Task: estimate the r2SCAN result for Ag3PO4 (Pmn21) (remark: without LO-TO splitting).
Answer: maximum zone-center phonon frequency (no LO-TO splitting) 997 1/cm

Task: estimate the r2SCAN result for Y 3d core electrons in Y2(CN2)3 (yttrium cyanamide) (C2/m, monoclinic) (reference: yttrium, in space group 194).
Answer: binding energy below the valence band edge 156.53 eV, binding energy shift ΔE_B 0.73 eV, initial-state contribution to the core-level shift -1.37 eV and screening correction to the initial-state core-level shift 2.10 eV